Calculated properties

r2SCAN predicts that Fe₁₀ZrSi₂ (Immm) has a Zr 4d orbital occupancy per atom of 3.2, an EF-referenced center of mass of the occupied Zr 4d partial DOS of -2.56 eV, a Fe 3d orbital occupancy per atom of 6.8, an EF-referenced center of mass of the occupied Fe 3d partial DOS of -2.60 eV, a Si 3p orbital occupancy per atom of 3.3 and an EF-referenced center of mass of the occupied Si 3p partial DOS of -4.44 eV.